Computed values

MnAg₂SrS₄ [I4̄2m, #121] was studied in r2SCAN (remark: metallic, and in good metals electrons carry most of the heat), where its B/G equals 3.28, its longitudinal sound velocity equals 3.84 km/s, its S-wave velocity VS equals 1.79 km/s, its average acoustic velocity equals 2.01 km/s, its Debye temperature θD equals 215 K and its κL,min equals 0.53 W m-1 K-1.
Within r2SCAN+rVV10, antifluorite rubidium selenide [Fm3̄m, #225] is found to have an average volume of rubidium atoms by Bader partitioning of 31.7 Å^3 and an average volume of selenium atoms by Bader partitioning of 53.4 Å^3.
NaN₂O₈ [P1̄, #2] was studied in r2SCAN+rVV10, where its hole density-of-states effective mass equals 9.4 m_0, its hole effective density of states (Nv) at room temperature equals 7.2e+20 per cm³ and its spacing between the uppermost valence band and the next one of like spin equals 0.40 eV.
Within r2SCAN shifted to the HSE06 gap, TlPdTc2O8 [P-1] is found to have a calculated absorption onset energy minus bandgap of 0.01 eV, an energy at which direct absorption first reaches 10 per micrometre of 1.37 eV, a direct-transition absorption coefficient α(589 nm) of 23 per μm and a theoretical maximum power conversion efficiency of a 0.5 μm thick solar cell from direct absorption of 33.4 %.
Within r2SCAN+rVV10, As₂Te₂S [R3̄m, #166] is found to have a principal EFG component Vzz at the S site of -0.147 ×10²¹ V/m², a (Vxx − Vyy)/Vzz at the S site of 0.00, a S quadrupolar coupling constant CQ (absolute value) of 0.247 MHz and a highest S NQR frequency of 0.124 MHz.
GaIn₄Ag₃Ba₂ [P4̄m2, #115] was studied in r2SCAN, where its 5p-projected electron count per Ba site in the occupied bands equals 6.0, its barycentre of the filled part of the Ba 5p band referenced to the Fermi energy equals -13.76 eV, its 4d-projected electron count per Ag site in the occupied bands equals 9.8, its barycentre of the filled part of the Ag 4d band referenced to the Fermi energy equals -4.98 eV, its 5s-projected electron count per In site in the occupied bands equals 1.4 and its barycentre of the filled part of the In 5s band referenced to the Fermi energy equals -5.34 eV.
Within r2SCAN, Bi₂Pd₅Sb₂ [C2/m, #12] is found to have a 4d-projected electron count per Pd site in the occupied bands of 9.4, a barycentre of the filled part of the Pd 4d band referenced to the Fermi energy of -3.06 eV, a 6s-projected electron count per Bi site in the occupied bands of 1.9, a barycentre of the filled part of the Bi 6s band referenced to the Fermi energy of -10.79 eV, a 6p-projected electron count per Bi site in the occupied bands of 3.0 and a barycentre of the filled part of the Bi 6p band referenced to the Fermi energy of -3.53 eV.
Within r2SCAN, ScAgBaSe₂S [Cmcm, #63] is found to have a ΔEf of -1.70 eV atom⁻¹.
EuIn2Se2S2 [Cccm] was studied in r2SCAN+rVV10, where its net magnetic moment μ equals 0.00 Bohr magnetons per atom.
Cr₂SeSCl₂ [Pmm2, #25] was studied in r2SCAN+rVV10, where its in-plane electron mass equals 0.33 m_0, its electron effective mass mn* (density of states) equals 2.3 m_0, its effective density of states in the conduction band at room temperature equals 8.9e+19 per cm³, its splitting between the lowest CB and the next like-spin CB equals 0.01 eV, its ΔE from CBM to opposite-spin CBM equals 1.19 eV and its hole eff. mass equals 0.61 m_0.
Within r2SCAN, MgIn8Sn2 [P4/mmm] is found to have a distance between the nearest magnesium and indium atoms of 3.05 Å, an In–In nearest-neighbor distance of 3.11 Å and a distance between the nearest indium and tin atoms of 3.18 Å.
Within r2SCAN+U+rVV10, VKCl₅ [Imm2, #44] is found to have an average Bader charge of K of 0.90 e, an average Bader charge of V of 1.91 e and an average Bader charge of Cl of -0.56 e.
Bi2O2S [I4/mmm] was studied in GW (G0W0@r2SCAN), where its calculated electronic band gap equals 1.58 eV.
C₂H₅BrN₆PbS [P2₁/c, #14] was studied in HSE06, where its calculated electronic band gap equals 4.05 eV.
Within r2SCAN, C15 Au₂Na (remark: metallic, and in good metals electrons carry most of the heat) is found to have a Wiedemann–Franz electronic thermal conductivity at room temperature of 71 W m-1 K-1, a B/G of 2.72, a longitudinal sound velocity of 3.30 km/s, a S-wave velocity VS of 1.64 km/s, an average acoustic velocity of 1.84 km/s, a Debye temperature θD of 201 K and a κL,min of 0.50 W m-1 K-1.
Within r2SCAN, InPd₅Sc₃ [P6₃/mcm, #193] is found to have a ρ × λ (worst axis) of 19.0 ×10⁻¹⁶ Ω m².
The 119Sn Mössbauer spectrum of Sn₂MgCa₃ [Ibam, #72] was studied in r2SCAN, where its Sn isomer shift relative to CaSnO₃ or SnO₂ equals 1.84 mm/s, its Sn quadrupole splitting equals -1.10 mm/s, its principal EFG component Vzz at the Sn site equals 11.9 ×10²¹ V/m² and its (Vxx − Vyy)/Vzz at the Sn site equals 0.85.
YMgZn11 [C2/m] was studied in r2SCAN, where its ε′(633 nm) equals -6.7 and its imaginary dielectric function ε2(633 nm) equals 41.
Within r2SCAN, CaLaRh4Ge4 [P4/mmm] is found to have an unscreened Drude ħω_p of 3.90 eV, a smallest principal value of unscreened ħω_p of 3.32 eV, a lowest plasmon frequency of 14.16 eV, a solar energy absorption of an opaque layer of 46 %, a luminous transmittance of a 10 nm thick film of 33 % and a width of the energy range where the principal components of Re ε differ in sign of 0.00 eV.
Within r2SCAN, Rh₅Co₄ [I4/mmm, #139] is found to have a density of states at the Fermi level of 0.80 per eV per atom.
Within r2SCAN, Ti₆CO₂N₃ [C2/m, #12] is found to have a G-modulus of 161 GPa, a Young modulus of 400 GPa, a Poisson's ratio σ of 0.24, a density of 5.32 g cm⁻³, a hydrostatic bulk modulus of 260 GPa and a universal anisotropy of 0.12.
Within r2SCAN, PtMg₂Si [P6₃/mmc, #194] is found to have a mean ε2 over 800–2500 nm (interband only, no Drude term) of 8.4.
AlZr₆S₂ [Pnnm, #58] was studied in r2SCAN, where its plasma frequency ωp equals 2.37 eV, its RMS Fermi velocity equals 2.87 ×10⁵ m/s, its bulk resistivity × electron mean free path equals 26.5 ×10⁻¹⁶ Ω m², its lowest free-carrier plasma energy equals 1.40 eV, its largest principal plasma frequency equals 3.57 eV and its ρλ product along the best axis equals 12.0 ×10⁻¹⁶ Ω m².
fluorine (F) [Cmce, #64] was studied in r2SCAN+rVV10, where its principal EFG component Vzz at the F site equals 62.2 ×10²¹ V/m² and its (Vxx − Vyy)/Vzz at the F site equals 0.01.